Calculated properties

An O atom (bonded to 2 Ga and 1 Zn; 3.26 Å from the defect) at interstitial H (charge -1; as H on metal; nearest metals Zn at 1.6 Å, Zn at 2.0 Å, Zn at 2.6 Å, Ga at 3.1 Å and Ga at 3.2 Å) in low-density a-InGaZnO$_4$ model with ρ = 5.53 g·cm⁻³ was studied in LAK on r2SCAN geometries (remark: such values missed their lab check; a learned potential made the glass; usually not the lowest form at this charge), where its electric quadrupole coupling constant C_Q of the O-17 nucleus equals 4.47 MHz. An O atom (bonded to 1 In and 2 Ga at 1.86 to 2.14 Å) in In-Ga-Zn oxide (amorphous, 2:2:1 metal atomic ratio) (defect-free, quenched sample 6) was studied in r2SCAN meta-GGA (remark: such values missed their lab check; a learned potential made the glass), where its electric quadrupole coupling constant C_Q of the O-17 nucleus equals 3.36 MHz and its quadrupolar asymmetry parameter η$_Q$ equals 0.58. Within r2SCAN meta-GGA, an O atom (bonded to 1 In and 3 Zn; 3.32 Å from the defect) at an O vacancy (charge +2; the missing O was bonded to 1 In, 1 Ga and 1 Zn; nearest metals In at 2.3 Å, Zn at 2.5 Å, Ga at 2.7 Å, In at 3.4 Å and In at 3.5 Å) in In-Ga-Zn oxide (amorphous, 1:1:4 metal atomic ratio) (remark: such values missed their lab check; a learned potential made the glass; the sign means little, as η is near 1) is found to have an electric quadrupole coupling constant C_Q of the O-17 nucleus of 1.92 MHz and a quadrupolar asymmetry parameter η$_Q$ of 0.99. An O atom (bonded to 3 Ga; 2.43 Å from the defect) at an O vacancy holding one H (charge +1; as H on metal; the missing O was bonded to 4 Ga; nearest metals Ga at 1.8 Å, Ga at 2.1 Å, Ga at 2.2 Å, Ga at 2.3 Å and Ga at 3.4 Å) in Ga$_2$O$_3$ in the amorphous phase was studied in r2SCAN meta-GGA (remark: such values missed their lab check; a learned potential made the glass; the sign means little, as η is near 1), where its electric quadrupole coupling constant C_Q of the O-17 nucleus equals -4.86 MHz and its quadrupolar asymmetry parameter η$_Q$ equals 0.92. Within HSE06 on r2SCAN geometries, an O atom (bonded to 4 Zn; 3.00 Å from the defect) at an O vacancy holding one H (charge +1; as H on metal; the missing O was bonded to 1 In and 4 Zn; nearest metals Zn at 1.8 Å, Zn at 2.2 Å, In at 2.2 Å, Zn at 2.6 Å and Zn at 2.7 Å) in amorphous In-Zn-O with In:Zn = 1:5 (remark: such values missed their lab check; a learned potential made the glass) is found to have an electric quadrupole coupling constant C_Q of the O-17 nucleus of 3.34 MHz. An O atom (bonded to 2 Ga and 1 Zn; 3.30 Å from the defect) at interstitial H (charge +1; as a hydroxyl; nearest metals Ga at 2.3 Å, Zn at 2.4 Å, Ga at 2.5 Å, Zn at 2.7 Å and Ga at 2.9 Å) in amorphous In-Ga-Zn oxide (In:Ga:Zn = 1:2:1) was studied in HSE06 on r2SCAN geometries (remark: such values missed their lab check; a learned potential made the glass), where its electric quadrupole coupling constant C_Q of the O-17 nucleus equals 5.70 MHz. An O atom (bonded to 2 In and 1 Ga; 3.37 Å from the defect) at interstitial H (charge -1; as a hydroxyl; nearest metals In at 2.4 Å, In at 2.5 Å, Ga at 2.6 Å, Zn at 2.7 Å and Zn at 2.8 Å) in In-Ga-Zn oxide (amorphous, 3:1:2 metal atomic ratio) was studied in r2SCAN meta-GGA (remark: such values missed their lab check; a learned potential made the glass; metals trap two of the electrons, and in HSE06 such forms are almost never as stable as charge +1), where its electric quadrupole coupling constant C_Q of the O-17 nucleus equals 4.30 MHz and its quadrupolar asymmetry parameter η$_Q$ equals 0.73. An O atom (bonded to 3 In and 1 Zn at 1.96 to 2.26 Å) in In-Ga-Zn oxide (amorphous, 2:1:1 metal atomic ratio) (defect-free, quenched sample 2) was studied in r2SCAN with semicore states (remark: such values missed their lab check; a learned potential made the glass), where its electric quadrupole coupling constant C_Q of the O-17 nucleus equals 2.22 MHz.